{"formula": "monoclinic HfTiS₃Se", "sg": "Cm, #8", "case": "point defect Te_S (site 6 of 6), 1 of 18 replaced", "xc": "HSE06+D3(BJ)", "remark": "doubtful: it includes the strain energy of another functional's geometry", "energy of substitution [eV]": 1.30}
{"formula": "β-WO₃", "sg": "Pbcn, #60", "case": "point defect Te_W, 1 of 8 replaced", "xc": "SCAN+rVV10", "remark": "doubtful: it includes the strain energy of another functional's geometry", "energy of substitution [eV]": 5.24}
{"formula": "antifluorite Mg2Ge", "sg": "Fm-3m", "case": "Sn substituting for Mg, 1 in 32", "xc": "r2SCAN", "energy of substitution [eV]": 1.85}
{"formula": "orthorhombic Ag₃AsS₄", "sg": "Pmn2₁, #31", "case": "point defect Na_Ag (site 2 of 2), 1 of 12 replaced", "xc": "HSE06", "energy of substitution [eV]": -1.70}
{"formula": "Ag2HgSnSe4", "sg": "Pmn21", "case": "Te substituting for Ag, 1 in 8", "xc": "r2SCAN", "energy of substitution [eV]": 1.52}
{"formula": "cubic LaRu₄Cu₃O₁₂", "sg": "Im3̄, #204", "case": "point defect P_O, 1 of 24 replaced", "xc": "r2SCAN", "energy of substitution [eV]": 3.04}
{"formula": "tetragonal Ni₆SiS₂", "sg": "I4mm, #107", "case": "point defect Ga_Si, 1 of 4 replaced", "xc": "PBEsol", "energy of substitution [eV]": 0.54}
{"formula": "rhombohedral HfGe₄SiN₈", "sg": "R3m, #160", "case": "point defect O_N (next to 1 Si), 1 of 32 replaced", "xc": "PBEsol", "energy of substitution [eV]": -2.18}
{"formula": "monoclinic MgH₄O₂I₂", "sg": "C2/m, #12", "case": "point defect S_I, 1 of 6 replaced", "xc": "HSE06", "energy of substitution [eV]": 2.06}
{"formula": "fergusonite LuNbO₄", "sg": "C2/c, #15", "case": "point defect Sc_Lu, 1 of 4 replaced", "xc": "PBEsol", "energy of substitution [eV]": 0.54}
{"formula": "monoclinic In₂AlAs₃", "sg": "Cm, #8", "case": "point defect Ge_Al, 1 of 5 replaced", "xc": "r2SCAN", "remark": "doubtful", "energy of substitution [eV]": 1.80}
{"formula": "tetragonal SrPdSn₃", "sg": "I4mm, #107", "case": "point defect Ba_Sr, 1 of 5 replaced", "xc": "PET-OMat-S (machine-learned potential)", "energy of substitution [eV]": -0.32}
{"formula": "trigonal MgCd₅S₄Te₂", "sg": "P3m1, #156", "case": "point defect Br_Te (next to 4 Cd), 1 of 8 replaced", "xc": "HSE06", "energy of substitution [eV]": 0.25}
{"formula": "chalcopyrite CdSnAs₂", "sg": "I4̄2d, #122", "case": "point defect Se_Cd, 1 of 8 replaced", "xc": "HSE06", "remark": "doubtful: it includes the strain energy of another functional's geometry", "energy of substitution [eV]": 2.02}
{"formula": "monoclinic K₂Zn₃O₄", "sg": "C2/c, #15", "case": "point defect S_O (site 1 of 2), 1 of 16 replaced", "xc": "r²SCAN+D3(BJ)-ATM", "remark": "doubtful: it includes the strain energy of another functional's geometry", "energy of substitution [eV]": 1.18}
{"formula": "rhombohedral Hf₆O", "sg": "R3̄, #148", "case": "vanadium substitutional on Hf, 1 of 24 replaced", "xc": "r2SCAN", "energy of substitution [eV]": 1.18}
{"formula": "tetragonal Mg₃In₂Ge₃N₈", "sg": "P4̄, #81", "case": "point defect Zn_Mg (site 1 of 2), 1 of 6 replaced", "xc": "r²SCAN+D3(BJ)-ATM", "energy of substitution [eV]": 1.59}
{"formula": "orthorhombic PtCu", "sg": "Pmc2₁, #26", "case": "point defect Al_Pt (next to 9 Cu and 3 Pt), 1 of 12 replaced", "xc": "r²SCAN+SOC", "remark": "doubtful: it includes the strain energy of another functional's geometry", "energy of substitution [eV]": -1.24}
{"formula": "monoclinic RbGeFBr₂", "sg": "P2₁/m, #11", "case": "point defect Ga_Ge, 1 of 6 replaced", "xc": "HSE06", "energy of substitution [eV]": 0.23}
{"formula": "hexagonal La₃CuSiS₇", "sg": "P6₃, #173", "case": "point defect Ga_Si, 1 of 4 replaced", "xc": "r2SCAN", "energy of substitution [eV]": 1.19}
{"formula": "rhombohedral MgCd₅S₂Se₄", "sg": "R3, #146", "case": "point defect As_Se (next to 3 Cd and 1 Mg), 1 of 8 replaced", "xc": "PBEsol", "energy of substitution [eV]": 2.29}
{"formula": "trigonal HgPo", "sg": "P3₁21, #152", "case": "point defect Al_Hg, 1 of 12 replaced", "xc": "SCAN", "remark": "doubtful: it includes the strain energy of another functional's geometry", "energy of substitution [eV]": 0.15}
{"formula": "cubic Sn₆SiO₈", "sg": "F4̄3m, #216", "case": "vanadium substitutional on Si, 1 of 4 replaced", "xc": "r2SCAN", "remark": "doubtful: a missing or small moment may come from starting with too little spin, or none", "energy of substitution [eV]": 1.84}
{"formula": "cubic YIn₇", "sg": "Fm3̄m, #225", "case": "point defect Cd_In (next to 10 In and 2 Y), 1 of 28 replaced", "xc": "LDA", "remark": "doubtful: it includes the strain energy of another functional's geometry", "energy of substitution [eV]": 0.11}